DFT results

| crystal | space group | system | theory | V/N [Å3/atom] |
|---|---|---|---|---|
| InNbO3 | P1 | no spin | r2SCAN | 15 |